First-principles data

| formula | system | theory | remark | result |
|---|---|---|---|---|
| clean tungsten (110) surface | reaction [C5H4N]* + Mo(PhEt)2 → [C5H4N]Mo(PhEt)* + PhEt (Mo(PhEt)2 = bis(ethylbenzene)molybdenum) at a full inhibitor layer of pyridine (bound by pyridine → C5H4N* + ½ H2; 4.7 per nm²), 1.48 nm² periodic slab model | rev-vdW-DF2//r²SCAN+rVV10 | not checked against measurements; a structure isn't fully relaxed; from a constrained structure, not a true saddle | energy of the transition state with respect to the separated reactants 4.43 eV |
| gas-phase reaction RhCp(CO)2 → RhCp(CO) + CO | - | PBE0-D3(BJ) | - | Rh-L bond length in the reactant (L = leaving ligand, bound through C) 1.846 angstrom; Wiberg-Mayer bond order to the leaving group (total) 1.02; relaxed force constant of the bond that breaks 335 N/m; net Bader charge on the leaving group in the reactant -0.14 e; electronic dissociation energy to unrelaxed fragments 256 kJ mol⁻¹ |
| interstitial H near the Al2O3/GaN(0001) interface | 3.7 Å into amorphous Al2O3 from interface 1, Ga face (0001) of GaN against Al2O3, bonded to 1 O at charge +1 and to 2 Al at charge -1 | HSE06 | one site in one model; one charge is only metastable; its depth differs with its charge; this method missed its lab check; includes rebonding | ΔQ between the relaxed geometries of charge states +1 and 0 5.7 amu^½ Å |
| the reaction cyclo[CH2CH2CH2CHCHCH]* → chd* + H* on Ru/Si-terminated CsCl-type RuSi(110) | chd: 1,3-cyclohexadiene | r²SCAN+rVV10//rev-vdW-DF2 | the same calculation in rev-vdW-DF2 missed its lab check | activation energy from the adsorbed reactant 0.72 eV |
| In-Ga-O in the amorphous phase (In:Ga at. ratio 1:2) | O atom (bonded to 2 In and 1 Ga; 3.83 Å from the defect) at interstitial H (charge -1; as H on metal; nearest metals Ga at 1.8 Å, In at 1.9 Å, In at 2.7 Å, Ga at 2.9 Å and Ga at 3.4 Å) | HSE06 on r²SCAN geometries | such values missed their lab check; a learned potential made the glass; usually not the lowest form at this charge | ¹⁷O quadrupole coupling constant (C_Q) 6.15 MHz |
| one Ne atom on free-standing monolayer 1H-WS2 with two S vacancies, one in each face and as close as they can be | - | transition-state theory on r²SCAN+rVV10 | not checked against measurements; bonds of the sheet break open; new bonds form within the sheet; rough, by a factor of ten or more; no tunnelling | log10 of the permeation rate per pore in s⁻¹ from the gas at 1 bar and 25 °C -106.7; base-10 logarithm of the per-pore translocation prefactor in s⁻¹ from the gas phase at 1 bar and 25 °C 6.1; log10 of the permeation rate per pore in s⁻¹ from the gas at 1 bar and 400 °C -43.6; base-10 logarithm of the per-pore translocation prefactor in s⁻¹ from the gas phase at 1 bar and 400 °C 6.3 |
| the gas-phase ion-pair formation e⁻ + Si(OH)(OMe)3 → Si(OMe)3⁺ + OH⁻ + e⁻ | - | r²SCAN-D4//ωB97X-D3(BJ) | not checked against measurements | thermodynamic threshold energy at 0 K 10.22 eV |
| Co(0001) with adsorbed SiH2I2 and no other surface species or termination layer | molecular adsorption, coverage 1.19 nm⁻² | r²SCAN+rVV10 | at best metastable, as a reacted form is lower in r2SCAN+rVV10 | sum of the net atomic Bader charges over the adsorbate 0.00 e; change in work function on adsorption (ΔΦ) -1.48 eV; modulus of the adsorbate's Hirshfeld-projected spin magnetic moment 0.05 Bohr magnetons |
| amorphous SiO2 surface bearing 4.1 OH groups per nm² | reaction Ru(tmm)(CO)3 → Ru(tmm)(CO)2* + CO (Ru(tmm)(CO)3 = tricarbonyl(trimethylenemethane)ruthenium) at a full inhibitor layer of acetic acid (bound by AcOH + OH* → C2H3O2* + H2O; 3.4 per nm²), lateral cell area 1.45 nm², under 10 Pa of gas | transition-state theory on HSE06-D3(BJ)//r²SCAN+rVV10 | not checked against measurements; from a constrained structure, not a true saddle; one patch of a glass that a learned potential made; the constraint may raise the top; the slab has a lower form; with estimated vibrations | log10(k/s⁻¹) from the adsorbed state at 250 °C -7.9 |
| polar orthorhombic (Pca21) ZrO2 with Te on 3.12% of the cation sites | zero external stress, one special quasi-random Zr31TeO64 cell, domain-wall-free switching with interchange of the spacer and polar layers | r²SCAN+rVV10 | not checked against measurements | reaction energy of polarization switching, E_final − E_initial, without dopant rearrangement 0.0 meV per formula unit; spontaneous polarisation along c, taken as half the switched charge 51.7 μC cm⁻² |
| β-silicon nitride | N_{Si}, net magnetization 1 μB (q = -4), 0 μB (q = -5) | HSE06 | one charge is never the lowest (negative U); the same atoms are lower as another defect; an unsure charge correction; such barriers missed their lab check, and real ones can be far lower | classical barrier to electron trapping by the defect in charge state -4, from configuration-coordinate curves 0.03 eV; Marcus barrier for electron capture in charge state -4 0.02 eV |
| vitreous La2Si2O7 | reaction La-O + HF → La-F + H-O of one molecule with one La-O bond, one typical site: 2.46 Å bond, attacked La with 6 O neighbors, leaving O with 1 Si and 2 La neighbors, angles to the bond 120° and 132° | r²SCAN+rVV10 | a learned potential made the glass | theoretical E_LUMO − E_HOMO at Γ for the starting cell without the molecule 4.59 eV |
| thermal ALD of IrSi on Si-terminated IrSi(011) (axes b < a < c) from Ir(acac)3, then SiCl4, then H2 | doses: 10 Pa for 2 s then 100 Pa for 10 s then 100 Pa for 10 s, with 5 s purges, acac: acetylacetonate | a mean-field microkinetic model on RPBE//rev-vdW-DF2 (worse than guessing on published processes) | this model missed its lab check; growth from the precursor alone may be false; the model has no sink for the precursor's carbon, so any that stays limits growth; no growth of IrSi; that may be false, as this functional puts deposition too far uphill | net Ir atom uptake per ALD cycle at 400 °C 0.00 atoms/nm²; net Si atom uptake per ALD cycle at 400 °C 0.00 atoms/nm² |
| H/Si(110) (H-capped everywhere but the reacting site) | band of the Si-H stretch of SiH bonded to Ge (one mode per cell) at the reacting site after the step SiH3* → SiH* + H2(g) (at two bonded surface atoms (Ge-SiH3 and Ge-H)), slab model with a cell area of 1.3 nm² | PBEsol | not checked against measurements; the product may have lower forms | infrared band strength per cell for out-of-plane polarisation 5.7 km/mol |
| monoclinic (P21/c) HfO2 with Y on 6.25% of the cation sites and Nb on 6.25% of the cation sites | clamped to the polar phase's (001) plane at -2% biaxial strain, in its own lowest orientation, one quasi-random Hf28Y2Nb2O64 cell | PBEsol | not checked against measurements | one third of the trace of the static dielectric tensor at fixed strain 18.2; clamped static out-of-plane κ for the long axis along the film normal and the 2-fold axis in the film plane 15.4; ε∞ (mean) 5.09; smallest principal component of the clamped static dielectric tensor 15.1; intermediate principal static dielectric constant at constant strain 19.3; maximum principal static dielectric constant, strain-clamped 20.3 |
| substitutional nitrogen impurity (N_O) in an amorphous oxide of In and Zn in the atomic ratio 1:5 | at the oxygen site with four zinc nearest neighbours at 1.95, 1.96, 1.96 and 2.01 Å prior to defect formation | DD-PBE0 | a learned potential made the glass; not checked against measurements, and a related check on crystals missed; a single hole may be bound too weakly; one site in one model | effective correlation energy U -0.46 eV |